First-principles data

r2SCAN+rVV10, from the Fermi surface predicts that TaMoTe$_2$ in P$\bar{6}$ has an average plasma frequency of 2.03 eV. r2SCAN, from the Fermi surface gives YPtGe2 in Immm an average plasma frequency of 3.41 eV. r2SCAN, from the Fermi surface predicts that Mn2FeNi in P4mm has an average plasma frequency of 3.06 eV. r2SCAN+rVV10, from the Fermi surface predicts that LaCu$_4$PO in Cmcm has an average plasma frequency of 3.68 eV. r2SCAN+rVV10, from the Fermi surface gives Zr5Sn3 in P63/mcm an average plasma frequency of 2.48 eV. r2SCAN, from the Fermi surface predicts that Y$_3$Sc$_2$In$_3$ in P6$_3$/mcm has an average plasma frequency of 1.48 eV. r2SCAN+rVV10, from the Fermi surface predicts that tetragonal NdRu2Ir2B4 in P42, tetragonal has an average plasma frequency of 2.24 eV. r2SCAN, from the Fermi surface gives Cu$_3$Zr$_5$Te$_{12}$ in P2/m an average plasma frequency of 1.57 eV. r2SCAN, from the Fermi surface gives Mo3Al2C in P4132 an average plasma frequency of 2.16 eV. r2SCAN+rVV10, from the Fermi surface predicts that La$_4$Zn$_3$As$_8$ in P$\bar{4}$2m has an average plasma frequency of 4.49 eV. r2SCAN+rVV10, from the Fermi surface gives BaRhH$_2$ in Cmcm an average plasma frequency of 2.91 eV. r2SCAN+rVV10, from the Fermi surface predicts that SrNi$_3$Ge$_2$ in P6$_3$/mmc has an average plasma frequency of 4.89 eV. r2SCAN, from the Fermi surface gives CsRhPt$_3$P$_2$ in P4/nmm an average plasma frequency of 3.10 eV. r2SCAN+rVV10, from the Fermi surface predicts that BaHg$_5$Te in P4/nmm has an average plasma frequency of 2.44 eV. r2SCAN, from the Fermi surface predicts that Sc$_2$HfNi$_2$Ge$_3$ in Cmcm has an average plasma frequency of 2.83 eV. r2SCAN, from the Fermi surface gives NiAs-type FeN an average plasma frequency of 2.41 eV. r2SCAN, from the Fermi surface gives V$_3$GeN in Cmcm an average plasma frequency of 3.50 eV. r2SCAN, from the Fermi surface predicts that TiRhP in Pnma has an average plasma frequency of 1.12 eV. r2SCAN, from the Fermi surface gives MgTi$_5$N$_6$ in C2/m an average plasma frequency of 5.05 eV. r2SCAN, from the Fermi surface gives MoMnGaC in P6$_3$mc an average plasma frequency of 2.97 eV. r2SCAN+rVV10, from the Fermi surface gives CaCu$_4$Al$_8$ in I4/mmm an average plasma frequency of 4.50 eV. r2SCAN+rVV10, from the Fermi surface gives SbTe2 in P-3m1 an average plasma frequency of 5.02 eV. r2SCAN+rVV10, from the Fermi surface predicts that MoTe$_2$ in P2$_1$/m has an average plasma frequency of 0.98 eV. r2SCAN+rVV10, from the Fermi surface predicts that Rb$_2$K$_2$I in P$\bar{3}$m1 has an average plasma frequency of 2.82 eV. PBEsol, from the Fermi surface predicts that ZrNi2P2 in I4/mmm has an average plasma frequency of 4.09 eV. r2SCAN, from the Fermi surface predicts that Ni$_5$Al$_3$ in Cmmm has an average plasma frequency of 4.06 eV. r2SCAN, from the Fermi surface predicts that Sc$_5$Rh$_4$Cd$_7$ in P4/mmm has an average plasma frequency of 4.10 eV. r2SCAN+rVV10, from the Fermi surface gives Y$_2$Ru$_2$I in P6$_3$/mmc an average plasma frequency of 2.71 eV. r2SCAN, from the Fermi surface gives KCuO$_3$ in Pm$\bar{3}$m an average plasma frequency of 4.39 eV. r2SCAN, from the Fermi surface gives ZrCu$_2$P$_2$ in P$\bar{3}$m1 an average plasma frequency of 2.74 eV. r2SCAN, from the Fermi surface predicts that Mn3Pt in P-4m2 has an average plasma frequency of 3.81 eV. r2SCAN, from the Fermi surface gives Sc$_3$Ru$_3$SiAs$_2$ in P$\bar{6}$2m an average plasma frequency of 3.73 eV.